First-principles data

When one H2 molecule in non-crystalline SiOₓ of composition x = 1.5 (Si44O66 cell) (lowest-energy site in one cell, centered 2.94 Å from the nearest atom of the pristine glass, shortest contact H–O 2.70 Å) is calculated with rev-vdW-DF2 on r2SCAN+rVV10 geometries (remark: not checked against measurements; the glass is a bond-switching model), the incorporation energy E_inc (free-gas reference, negative means bound) is -0.14 eV.